## hydroxylated monoclinic HfO2(-111), with 2.3 terminal OH and 2.3 bridging OH per nm², reaction [C6H6N]* + HfCl4 → Cl* + [C6H6N]HfCl3 at a full inhibitor layer of aniline (bound by aniline + OH* → C6H6N* + H2O; 4.6 per nm²), less one molecule per cell,, 1.31 nm² cell
optB88-vdW//r2SCAN+rVV10 results
remark: not checked against measurements
reaction energy (from the separated reactants to the adsorbed products): -0.52 eV
reaction energy (from the separated reactants to the separated products): 0.53 eV